Computed values

MgZnO2 (space group Pmn21), -2% biaxial strain in the (001) plane | DFT-PBE | volume: 12.1 Å³ per atom